DFT results

Au2PdNiBa8 in P2/m, #10, (10-1) slab, outermost layer 2 Ba, subsurface 2 Ba and NiPdAu2 / r2SCAN / E_vac − EF 2.45 eV